Crystal  Space group  System  Method  Result  observed
IrAl4  R-3m  -  r2SCAN meta-GGA  density 6.528 g/cc; avg. NN distance rNN 2.673 angstrom; cell length a 2.852 angstrom; length of lattice vector c 32.52 angstrom; mean distance d_avg of the 6 nearest atoms from the Ir site 2.575 angstrom  -
Ra2Mg4Se3S3  C2  -  HSE06 hybrid DFT  density 4.801 g/cc; avg. NN distance rNN 2.676 angstrom; cell length a 6.839 angstrom; length of lattice vector b 13.41 angstrom; length of lattice vector c 6.839 angstrom; β (conventional cell) 103.2 degrees  -
Mg2Si  Fm-3m  -1.2% uniaxial strain along [001]  HSE06 hybrid DFT  density 2.026 g/cc; avg. NN distance rNN 2.733 angstrom; shortest bond length from Si to its first coordination sphere 2.733 angstrom; distance from silicon to the furthest atom in its first coordination sphere 2.733 angstrom; mean ε_trans 0.198 %  unstrained Mg2Si (Fm-3m): density 1.99 g/cm³ (300 K)
Lu2Pd2PBiO2  P4mm  -  r2SCAN meta-GGA  density 9.647 g/cc; avg. NN distance rNN 2.335 angstrom; cell length a 3.872 angstrom; length of lattice vector c 9.586 angstrom; mean distance d_avg of the 4 nearest atoms from the Lu site 2.199 angstrom  -
SnPbSi2O8  C2/m  -  r2SCAN meta-GGA  density 6.876 g/cc; avg. NN distance rNN 1.842 angstrom; cell length a 9.066 angstrom; length of lattice vector b 5.975 angstrom; length of lattice vector c 4.549 angstrom; β (conventional cell) 91.69 degrees  -
K2HfF4Br2  C2/m  -  r2SCAN meta-GGA  density 3.398 g/cc; avg. NN distance rNN 2.278 angstrom; cell length a 15.82 angstrom; length of lattice vector b 5.684 angstrom; length of lattice vector c 5.545 angstrom; β (conventional cell) 105.2 degrees  -
HfW2MoSi4  Pm  -  r2SCAN meta-GGA  density 10.61 g/cc; avg. NN distance rNN 2.520 angstrom; cell length a 4.833 angstrom; length of lattice vector b 4.107 angstrom; length of lattice vector c 5.950 angstrom; β (conventional cell) 91.97 degrees  -
Sn4GePb3  Pmm2  -  r2SCAN meta-GGA  density 6.734 g/cc; avg. NN distance rNN 2.828 angstrom; cell length a 4.648 angstrom; length of lattice vector b 4.656 angstrom; length of lattice vector c 13.32 angstrom; mean distance d_avg of the 4 nearest atoms from the Pb site 2.923 angstrom  -